monoclinic ordered IrNiSi0.5Ge1.5 (space group Pm), at 4 GPa
functional: AM05
mean atomic volume: 13.6 Å³/atom

orthorhombic ordered Hg0.25Cd0.75S0.5Se0.5 (space group Pmm2)
functional: r2SCAN+D3(BJ)
remark: doubtful: it includes the strain energy of another functional's geometry
formation enthalpy: -0.63 eV/atom